First-principles data

Crystal  Space group  Case  Theory  Net magnetic moment [μB per atom]
iron diantimonide  -  (010)-cut slab, about 10 Å thick, with Sn for the outermost Sb  revPBE  0.6
Cu2Sb-type diiron arsenide (100) surface  -  3.7 Å film  r²SCAN+rVV10  1.9
SrCo2As2 (101) surface  #139  3.8 Å film  PBE  0.4
MnBi2Se2Te2  R3m  -  rev-vdW-DF2  0.7